First-principles data

compound & space group & case & functional & remark & formation energy [eV/atom] \\
\hline
rhombohedral Ga5N2As2Sb & No. 160 & - & PET-OMAD-S (machine-learned potential) & - & -0.02 \\
orthorhombic YRu2BP & No. 63 & - & MACE-MPA-0 (machine-learned potential) & - & -0.73 \\
tetragonal Ti3Fe2Pd & No. 123 & - & HSE06 hybrid DFT & doubtful: it includes the strain energy of another functional's geometry & -0.16 \\
ZrMoGe4 & F222 & - & DFT (PBEsol) & - & -0.37 \\
Sr3RuFe2O9 & P-3m1 & - & SCAN+rVV10 & doubtful: it includes the strain energy of another functional's geometry & -2.34 \\
orthorhombic Sc3Cu4Si4 & No. 71 & - & PET-OMat-S (machine-learned potential) & - & -0.61 \\
Pd3Te2 & Cmcm & - & BEEF-vdW & - & -0.31 \\
rhombohedral V4Mn3 & No. 166 & - & RPA@r2SCAN & - & -0.25 \\
LaCu2BiO2Te2 & Cmm2 & Cmm2 order & r2SCAN meta-GGA & - & -1.37 \\
hexagonal U2Nb & No. 191 & - & LAK & - & 0.03 \\
rhombohedral Cd4MgSTe4 & No. 160 & - & PET-OMAD-S (machine-learned potential) & - & -0.49 \\
tetragonal Ba3InO4F & No. 140 & - & r2SCAN meta-GGA & - & -2.82 \\
hexagonal Yb3InN2 & No. 194 & - & PET-OMat-S (machine-learned potential) & doubtful: it relaxed to a cell whose proportions differ from the given one's by over 8% & -1.45 \\
tetragonal NpNi2Ge2 & No. 139 & - & SevenNet-l3i5 (machine-learned potential) & not the ground state & -0.26 \\
Au4Si & I-42m & - & HSE06 hybrid DFT & doubtful: it includes the strain energy of another functional's geometry & -0.02 \\
orthorhombic CoAlSn & No. 62 & - & optPBE-vdW & doubtful: it includes the strain energy of another functional's geometry & -0.20 \\
rhombohedral Sc4Ir2Zn & No. 166 & - & optB88-vdW & doubtful: it includes the strain energy of another functional's geometry & -0.84 \\
cubic Nb6AlAu & No. 200 & - & PET-OMAD-S (machine-learned potential) & - & -0.18 \\
trigonal Ba2SrZr2TiO9 & No. 164 & - & r2SCAN meta-GGA & - & -3.57 \\
cubic Mg4Hf4Cu3AgCd4 & No. 215 & - & rMS-RPBEl & doubtful: it includes the strain energy of another functional's geometry & -0.05 \\
trigonal In3TiSn2N2 & No. 156 & - & rev-vdW-DF2 & doubtful: it includes the strain energy of another functional's geometry & -0.17 \\
hexagonal NbNi2 & No. 194 & - & BEEF-vdW & doubtful: it includes the strain energy of another functional's geometry & -0.17 \\
orthorhombic PdCu2Si & No. 38 & - & RPA@r2SCAN & - & -0.19 \\
Sc4TiNi5 & P4/mmm & - & r2SCAN meta-GGA & - & -0.46 \\